{"compound": "SrCuCo2F8", "space_group": "Cmmm", "method": "GGA-PBEsol", "D(E) averaged from about 0.4 eV below to about 0.4 eV above EF [states/eV per atom]": 0.704, "DOS spin polarization near EF [%]": -89.13, "maximum spin magnetic moment on a single atom [μ_B]": 2.660}
{"compound": "tetragonal CaSi2", "method": "HSE", "D(E) averaged from about 0.4 eV below to about 0.4 eV above EF [states/eV per atom]": 0.235}
{"compound": "LaYBC2", "space_group": "I4mm", "system": "La_Y^× defect, supercell of 25 atoms", "method": "optB88-vdW", "D(E) averaged from about 0.4 eV below to about 0.4 eV above EF [states/eV per atom]": 0.280}
{"compound": "Magnéli phase Ti5O9", "system": "Zr_Ti defect (site 6 of 6), 1 out of 10", "method": "MGGAC", "D(E) averaged from about 0.4 eV below to about 0.4 eV above EF [states/eV per atom]": 0.364, "DOS spin polarization near EF [%]": 74.08, "total spin moment ms of the cell [μ_B]": 3.996, "maximum spin magnetic moment on a single atom [μ_B]": 0.461}